First-principles data

* TaMoO₄ (Cmmm, no. 65): r2SCAN compression modulus 233 GPa
* BeSn₂N₂ (P6₃/mmc, no. 194): r2SCAN+rVV10 density ρ 5.06 g/cm3, energy relative to competing phases 341 meV per atom, cohesive energy Ec 4.17 eV per atom
* LaHfSbO5 (P21/c): r2SCAN+rVV10 E_f -3.07 eV per atom
* Al3NbO6 (R-3m): r2SCAN V/N 9.9 Å3/atom
* ferrous orthosilicate (Fddd, no. 70): r2SCAN density ρ 4.48 g/cm3, energy relative to competing phases 160 meV per atom, cohesive energy Ec 5.58 eV per atom; vs experiment: Fe2SiO4 (fayalite, Pnma): density = 4.404 g/cm³
* Ta₂Au₂Ge (P4/n, no. 85): r2SCAN V/N 17.4 Å3/atom
* Co4Sn (I4/m): r2SCAN V/N 12.8 Å3/atom
* NiFe2O4 (Pmma): r2SCAN+U modulus of rigidity 71 GPa, Young's modulus of elasticity 189 GPa; vs experiment: NiFe2O4 (Fd-3m): shear modulus = 73.4 GPa (polycrystal, 298 K), Young's modulus = 180 GPa
* Fe₅B₁₂N₁₂Se₂S₃ (P1, no. 1): r2SCAN density ρ 3.09 g/cm3, cohesive energy Ec 6.07 eV per atom
* Li₂GeIrO₆ (Pnn2, no. 34): r2SCAN density ρ 6.34 g/cm3, cohesive energy Ec 4.64 eV per atom
* Ni2TeS2 (Pmma): r2SCAN+rVV10 density ρ 5.90 g/cm3, energy relative to competing phases 51 meV per atom, cohesive energy Ec 4.07 eV per atom, density of states at the Fermi level 0.52 per eV per atom
* Cu₃RuO₄ (Pnnm, no. 58): r2SCAN highest magnetic moment on any atom 1.05 μB, magnetization 0.13 T, magnitude of the spin polarisation of the Fermi-level density of states 100 %, E(lowest non-FM order) − E(FM) -54 meV per magnetic atom